Calculations on MnBF₅ (space group C2/c, no. 15) with r2SCAN+U yield a me* at 29° from c of 0.65 m₀, a mn* at 29° to the bc-plane normal of 0.65 m₀ and an electron effective mass along b of 0.69 m₀. Calculations on C₁₀H₁₀N₄O₆ (space group Fdd2, no. 43) with r2SCAN+rVV10 yield a me* along c of 2.0 m₀, an electron effective mass along b of 28 m₀ and an electron m* (∥ a) of 37 m₀. Calculations on UHgTl₂Br₆ (space group P1, no. 1) with r2SCAN+U yield an electron effective mass me* at 10° to [1−10] of 21 m₀. With DFT (r2SCAN), we obtain for alpha′-calcium tetrahydroborate (space group I-42d, no. 122) an electron effective mass in the ab plane of 0.74 m₀ and a me* along c of 1.7 m₀.